With LAK, we obtain for ordered ReS₀.₅Se₀.₅Te (space group P3m1) (constrained to the W₂SSeTe₂ lattice) a mean density of states in a window of roughly ±0.2 eV centred on EF of 0.553 states/eV per atom, a near-EF spin polarization of 80.24 % and a max. atomic spin moment ms of 1.226 μ_B. When unstrained TiO2 (anatase, I41/amd) is measured, the hole mass is 0.8 m_e. Calculations on titania-II (space group Pbcn) (uniaxially strained by -3% along [010]) with DFT (r2SCAN) yield a hole conductivity effective mass (directional harmonic mean) of 1.867 m_0, an elastic strain energy of 7.243 meV/atom and an applied uniaxial stress (σ > 0 for tension) of -7.267 GPa. Calculations on HfTi3Si2Ge2 (space group Pm) (-2.4% uniaxial strain along [100]) with DFT-PBE yield an average volume per atom of 16.0 Å^3/atom. With DFT-PBEsol, we obtain for NbCo3 (space group Pm-3m) (on the lattice of NbRu3) a C12 of 60.88 GPa, a C44 of 80.66 GPa, a max. atomic spin moment ms of 0.796 μ_B, a ν_VRH of 0.223, a longitudinal wave velocity of the polycrystalline aggregate of 4.495 km s⁻¹ and a transverse acoustic velocity vT in polycrystalline form of 2.686 km s⁻¹.